## a-Ga-Zn-O (cation ratio Ga:Zn = 5:1), O atom (bonded to 3 Ga; 2.21 Å from the defect) at an O vacancy (charge +2; the missing O was bonded to 4 Ga; nearest metals Ga at 2.0 Å, Ga at 2.1 Å, Ga at 2.3 Å, Ga at 2.4 Å and Ga at 3.6 Å)
HSE06 on r2SCAN geometries results
remark: such values missed their lab check; a learned potential made the glass
¹⁷O quadrupolar coupling constant C_Q: 6.74 MHz

## amorphous indium gallium zinc oxide with an atomic ratio of In:Ga:Zn = 2:2:1, O atom (of a hydroxyl; neighbours In at 2.17 Å (which has 5 O), In at 2.28 Å (6 O); H at 0.970 Å; 0.97 Å from the defect) at interstitial H (charge -1; as a hydroxyl; nearest metals In at 2.6 Å, Ga at 2.7 Å, In at 2.8 Å, Ga at 2.8 Å and In at 2.8 Å)
LAK on r2SCAN geometries results
remark: such values missed their lab check; a learned potential made the glass; metals trap two of the electrons, and in HSE06 such forms are almost never as stable as charge +1; includes a lasting rearrangement of the glass; the sign means little, as η is near 1
¹⁷O quadrupolar coupling constant C_Q: -6.92 MHz
electric-field-gradient (EFG) asymmetry η: 0.81

## amorphous In-Ga oxide (In:Ga = 2:1), O atom (bonded to 2 In and 2 Ga at 1.90 to 2.29 Å), defect-free, quenched sample 5
LAK on r2SCAN geometries results
remark: such values missed their lab check; a learned potential made the glass
¹⁷O quadrupolar coupling constant C_Q: 2.35 MHz

## a-In-Ga-O (cation ratio In:Ga = 3:1), O atom (bonded to 2 In and 2 Ga at 1.94 to 2.36 Å), quenched structure 8, no defects
LAK on r2SCAN geometries results
remark: such values missed their lab check; a learned potential made the glass
¹⁷O quadrupolar coupling constant C_Q: -3.94 MHz

## amorphous In-Ga-Zn oxide (In:Ga:Zn = 1:4:1), O atom (bonded to 1 Ga and 2 Zn; 2.91 Å from the defect) at interstitial H (charge +1; as a hydroxyl; nearest metals Ga at 2.3 Å, Zn at 2.3 Å, Ga at 2.4 Å, Ga at 2.5 Å and In at 2.8 Å)
HSE06 on r2SCAN geometries results
remark: such values missed their lab check; a learned potential made the glass; the sign means little, as η is near 1
¹⁷O quadrupolar coupling constant C_Q: -5.06 MHz

## a-In-Ga-O (cation ratio In:Ga = 1:2), O atom (bonded to 3 In; 2.59 Å from the defect) at an O vacancy holding one H (charge -1; as H on metal; the missing O was bonded to 2 Ga; nearest metals Ga at 1.4 Å, Ga at 1.7 Å, Ga at 2.6 Å, In at 2.9 Å and In at 3.5 Å)
DFT (r2SCAN) results
remark: such values missed their lab check; a learned potential made the glass; metals trap two of the electrons, and in HSE06 such forms are almost never as stable as charge +1
¹⁷O quadrupolar coupling constant C_Q: 5.75 MHz
electric-field-gradient (EFG) asymmetry η: 0.17

## amorphous In-Ga-Zn oxide (In:Ga:Zn = 10:1:1), O atom (bonded to 3 In and 1 Zn; 2.64 Å from the defect) at interstitial H (charge -1; as H on metal; nearest metals In at 1.8 Å, Zn at 2.2 Å, In at 2.8 Å, In at 3.2 Å and In at 3.2 Å)
LAK on r2SCAN geometries results
remark: such values missed their lab check; a learned potential made the glass; usually not the lowest form at this charge; includes a lasting rearrangement of the glass
¹⁷O quadrupolar coupling constant C_Q: 1.79 MHz

## low-density amorphous InGaZnO4 (5.24 g/cm³), O atom (bonded to 1 In, 1 Ga and 1 Zn; 2.77 Å from the defect) at interstitial H (charge +1; as a hydroxyl; nearest metals Zn at 2.5 Å, Zn at 2.6 Å, Ga at 3.3 Å, Zn at 3.4 Å and In at 3.4 Å)
DFT (r2SCAN) results
remark: such values missed their lab check; a learned potential made the glass; includes a lasting rearrangement of the glass
¹⁷O quadrupolar coupling constant C_Q: 5.52 MHz
electric-field-gradient (EFG) asymmetry η: 0.21

## a-In-Zn-O (cation ratio In:Zn = 2:1), O atom (bonded to 4 In; 3.66 Å from the defect) at an O vacancy holding two H (charge +2; as one H on metal and a hydroxyl; the missing O was bonded to 1 In and 2 Zn; nearest metals Zn at 1.7 Å, In at 2.1 Å, Zn at 2.5 Å, In at 3.4 Å and In at 3.5 Å)
LAK on r2SCAN geometries results
remark: such values missed their lab check; a learned potential made the glass
¹⁷O quadrupolar coupling constant C_Q: 2.66 MHz

## amorphous indium gallium zinc oxide with an atomic ratio of In:Ga:Zn = 2:3:1, O atom (bonded to 1 In and 2 Ga; to 2 In and 1 Ga without the defect; 3.81 Å from the defect) at an O vacancy (charge +2; the missing O was bonded to 1 In, 2 Ga and 1 Zn; nearest metals Zn at 2.2 Å, Ga at 2.3 Å, Ga at 2.3 Å, In at 2.5 Å and Ga at 3.3 Å)
HSE06 on r2SCAN geometries results
remark: such values missed their lab check; a learned potential made the glass; includes a lasting rearrangement of the glass
¹⁷O quadrupolar coupling constant C_Q: -3.00 MHz

## amorphous Ga2O3, O atom (bonded to 3 Ga at 1.81 to 1.94 Å), defect-free, quenched sample 5
r2SCAN with semicore states results
remark: such values missed their lab check; a learned potential made the glass
¹⁷O quadrupolar coupling constant C_Q: -5.73 MHz

## amorphous In-Ga-Zn oxide (In:Ga:Zn = 2:1:1), O atom (bonded to 1 In and 3 Zn; to 1 In and 4 Zn without the defect; 3.17 Å from the defect) at an O vacancy holding one H (charge -1; as H on metal; the missing O was bonded to 2 In and 1 Ga; nearest metals In at 2.0 Å, In at 2.1 Å, Ga at 2.1 Å, Zn at 2.7 Å and Zn at 3.2 Å)
HSE06 on r2SCAN geometries results
remark: such values missed their lab check; a learned potential made the glass; it may ionize in a larger cell; metals trap two of the electrons, and in HSE06 such forms are almost never as stable as charge +1
¹⁷O quadrupolar coupling constant C_Q: 1.72 MHz

## a-In-Zn-O (cation ratio In:Zn = 1:2), O atom (bonded to 2 In and 2 Zn at 2.01 to 2.23 Å), quenched structure 4, no defects
r2SCAN with semicore states results
remark: such values missed their lab check; a learned potential made the glass
¹⁷O quadrupolar coupling constant C_Q: -2.30 MHz

## amorphous In-Zn oxide (In:Zn = 1:5), O atom (bonded to 1 In and 2 Zn; 1.76 Å from the defect) at interstitial H (charge +1; as a hydroxyl; nearest metals Zn at 2.2 Å, Zn at 2.4 Å, Zn at 2.4 Å, Zn at 2.7 Å and In at 2.7 Å)
DFT (r2SCAN) results
remark: such values missed their lab check; a learned potential made the glass; includes a lasting rearrangement of the glass
¹⁷O quadrupolar coupling constant C_Q: 3.84 MHz
electric-field-gradient (EFG) asymmetry η: 0.42

## a-In-Ga-O (cation ratio In:Ga = 1:1), O atom (bonded to 3 Ga; 3.72 Å from the defect) at an O vacancy with one H 3.7 Å away (charge -1; as H on metal; the missing O was bonded to 1 In and 2 Ga; the metals nearest to the vacant site are In at 1.5 Å, In at 2.0 Å, In at 2.4 Å, In at 3.3 Å and Ga at 3.3 Å)
DFT (r2SCAN) results
remark: such values missed their lab check; a learned potential made the glass; it may ionize in a larger cell; metals trap two of the electrons, and in HSE06 such forms are almost never as stable as charge +1
¹⁷O quadrupolar coupling constant C_Q: 5.77 MHz
electric-field-gradient (EFG) asymmetry η: 0.53

## amorphous indium gallium zinc oxide with an atomic ratio of In:Ga:Zn = 3:2:1, O atom (bonded to 2 In and 1 Zn; to 2 In, 1 Ga and 1 Zn without the defect; 3.29 Å from the defect) at interstitial H (charge -1; as a hydroxyl; nearest metals Ga at 2.5 Å, In at 2.6 Å, Zn at 2.6 Å, Zn at 3.0 Å and In at 3.1 Å)
HSE06 on r2SCAN geometries results
remark: such values missed their lab check; a learned potential made the glass; it may ionize in a larger cell; metals trap two of the electrons, and in HSE06 such forms are almost never as stable as charge +1; includes a lasting rearrangement of the glass
¹⁷O quadrupolar coupling constant C_Q: 3.67 MHz

## amorphous indium gallium zinc oxide with an atomic ratio of In:Ga:Zn = 5:1:6, O atom (bonded to 2 In and 2 Zn at 2.02 to 2.23 Å), quenched structure 7, no defects
LAK on r2SCAN geometries results
remark: such values missed their lab check; a learned potential made the glass
¹⁷O quadrupolar coupling constant C_Q: 3.35 MHz

## amorphous In2O3, O atom (bonded to 4 In; 3.28 Å from the defect) at an O vacancy (charge +2; the missing O was bonded to 3 In; nearest metals In at 2.3 Å, In at 2.3 Å, In at 2.6 Å, In at 3.0 Å and In at 3.5 Å)
DFT (r2SCAN) results
remark: such values missed their lab check; a learned potential made the glass; includes a lasting rearrangement of the glass
¹⁷O quadrupolar coupling constant C_Q: 2.21 MHz
electric-field-gradient (EFG) asymmetry η: 0.42

## amorphous indium gallium zinc oxide with an atomic ratio of In:Ga:Zn = 1:3:2, O atom (bonded to 1 In, 1 Ga and 1 Zn; 2.81 Å from the defect) at an O vacancy (charge 0; the missing O was bonded to 2 In and 2 Zn; nearest metals Zn at 1.4 Å, In at 1.8 Å, Zn at 2.3 Å, In at 3.1 Å and Zn at 3.2 Å)
DFT (r2SCAN) results
remark: such values missed their lab check; a learned potential made the glass; the sign means little, as η is near 1
¹⁷O quadrupolar coupling constant C_Q: 4.82 MHz
electric-field-gradient (EFG) asymmetry η: 0.95

## amorphous indium gallium zinc oxide with an atomic ratio of In:Ga:Zn = 2:1:2, O atom (bonded to 2 In, 1 Ga and 1 Zn; 3.25 Å from the defect) at interstitial H (charge -1; as H on metal; nearest metals Zn at 1.6 Å, In at 1.9 Å, Ga at 3.4 Å, Zn at 3.5 Å and Zn at 3.5 Å)
DFT (r2SCAN) results
remark: such values missed their lab check; a learned potential made the glass; usually not the lowest form at this charge
¹⁷O quadrupolar coupling constant C_Q: -1.99 MHz
electric-field-gradient (EFG) asymmetry η: 0.45

## a-Ga-Zn-O (cation ratio Ga:Zn = 1:1), O atom (bonded to 1 Ga and 2 Zn; to 2 Ga and 2 Zn without the defect; 3.23 Å from the defect) at interstitial H (charge -1; as a hydroxyl; nearest metals Zn at 2.2 Å, Zn at 2.5 Å, Ga at 2.7 Å, Ga at 2.8 Å and Ga at 3.0 Å)
DFT (r2SCAN) results
remark: such values missed their lab check; a learned potential made the glass; metals trap two of the electrons
¹⁷O quadrupolar coupling constant C_Q: -3.37 MHz
electric-field-gradient (EFG) asymmetry η: 0.86

## amorphous indium gallium zinc oxide with an atomic ratio of In:Ga:Zn = 3:1:1, O atom (bonded to 3 In and 1 Zn at 2.09 to 2.19 Å), quenched structure 6, no defects
r2SCAN with semicore states results
remark: such values missed their lab check; a learned potential made the glass
¹⁷O quadrupolar coupling constant C_Q: -1.80 MHz

## amorphous indium gallium zinc oxide with an atomic ratio of In:Ga:Zn = 2:1:3, O atom (bonded to 1 In and 3 Zn at 1.97 to 2.21 Å), quenched structure 3, no defects
LAK on r2SCAN geometries results
remark: such values missed their lab check; a learned potential made the glass
¹⁷O quadrupolar coupling constant C_Q: -3.39 MHz

## amorphous indium gallium zinc oxide with an atomic ratio of In:Ga:Zn = 1:3:6, O atom (bonded to 4 Zn; 2.49 Å from the defect) at an O vacancy with one H 2.5 Å away (charge -1; as H on metal; the missing O was bonded to 1 Ga and 2 Zn; the metals nearest to the vacant site are Zn at 1.3 Å, Ga at 1.7 Å, Ga at 2.8 Å, Zn at 2.9 Å and Zn at 3.4 Å)
HSE06 on r2SCAN geometries results
remark: such values missed their lab check; a learned potential made the glass; metals trap two of the electrons, and in HSE06 such forms are almost never as stable as charge +1
¹⁷O quadrupolar coupling constant C_Q: 2.33 MHz

## amorphous In-Ga oxide (In:Ga = 1:5), O atom (bonded to 1 In and 3 Ga; 2.39 Å from the defect) at an O vacancy (charge 0; the missing O was bonded to 1 In and 2 Ga; nearest metals In at 1.4 Å, Ga at 1.5 Å, Ga at 2.5 Å, In at 3.4 Å and Ga at 3.6 Å)
HSE06 on r2SCAN geometries results
remark: such values missed their lab check; a learned potential made the glass
¹⁷O quadrupolar coupling constant C_Q: 3.96 MHz

## amorphous indium gallium zinc oxide with an atomic ratio of In:Ga:Zn = 5:1:3, O atom (bonded to 2 In and 1 Zn; to 2 In and 2 Zn without the defect; 2.90 Å from the defect) at an O vacancy holding one H (charge +1; as H on metal; the missing O was bonded to 1 In, 1 Ga and 1 Zn; nearest metals Ga at 1.7 Å, Zn at 1.8 Å, In at 2.3 Å, Zn at 3.4 Å and In at 3.5 Å)
LAK on r2SCAN geometries results
remark: such values missed their lab check; a learned potential made the glass
¹⁷O quadrupolar coupling constant C_Q: 4.79 MHz

## a-In-Zn-O (cation ratio In:Zn = 1:1), O atom (bonded to 3 In and 1 Zn; 3.59 Å from the defect) at an O vacancy holding one H (charge -1; as H on metal; the missing O was bonded to 1 In and 2 Zn; nearest metals Zn at 1.7 Å, Zn at 1.9 Å, In at 2.1 Å, Zn at 3.3 Å and Zn at 3.5 Å)
HSE06 on r2SCAN geometries results
remark: such values missed their lab check; a learned potential made the glass; it may ionize in a larger cell; metals trap two of the electrons, and in HSE06 such forms are almost never as stable as charge +1
¹⁷O quadrupolar coupling constant C_Q: -3.52 MHz

## a-In-Zn-O (cation ratio In:Zn = 5:1), O atom (bonded to 3 In; 1.62 Å from the defect) at interstitial H (charge -1; as a hydroxyl; nearest metals Zn at 2.5 Å, In at 2.7 Å, In at 2.9 Å, In at 2.9 Å and In at 3.1 Å)
DFT (r2SCAN) results
remark: such values missed their lab check; a learned potential made the glass; it may ionize in a larger cell; metals trap two of the electrons, and in HSE06 such forms are almost never as stable as charge +1; includes a lasting rearrangement of the glass
¹⁷O quadrupolar coupling constant C_Q: 2.14 MHz
electric-field-gradient (EFG) asymmetry η: 0.45

## a-Ga-Zn-O (cation ratio Ga:Zn = 1:5), O atom (bonded to 1 Ga and 3 Zn; 3.56 Å from the defect) at interstitial H (charge +1; as a hydroxyl; nearest metals Zn at 2.3 Å, Zn at 2.3 Å, Zn at 2.5 Å, Zn at 2.6 Å and Zn at 2.6 Å)
HSE06 on r2SCAN geometries results
remark: such values missed their lab check; a learned potential made the glass; the sign means little, as η is near 1
¹⁷O quadrupolar coupling constant C_Q: -2.61 MHz

## amorphous In-Ga-Zn oxide (In:Ga:Zn = 4:1:1), O atom (bonded to 3 In and 1 Ga; 3.26 Å from the defect) at an O vacancy (charge 0; the missing O was bonded to 2 In and 1 Ga; nearest metals In at 1.3 Å, In at 1.9 Å, Ga at 2.6 Å, Zn at 3.1 Å and In at 3.9 Å)
LAK on r2SCAN geometries results
remark: such values missed their lab check; a learned potential made the glass
¹⁷O quadrupolar coupling constant C_Q: -1.76 MHz

## amorphous indium gallium zinc oxide with an atomic ratio of In:Ga:Zn = 1:1:4, O atom (bonded to 1 In, 1 Ga and 2 Zn; 2.47 Å from the defect) at an O vacancy holding one H (charge +1; as H on metal; the missing O was bonded to 2 Ga and 2 Zn; nearest metals Ga at 1.8 Å, Ga at 1.9 Å, Zn at 2.5 Å, Zn at 2.7 Å and Zn at 3.3 Å)
HSE06 on r2SCAN geometries results
remark: such values missed their lab check; a learned potential made the glass; includes a lasting rearrangement of the glass
¹⁷O quadrupolar coupling constant C_Q: -2.78 MHz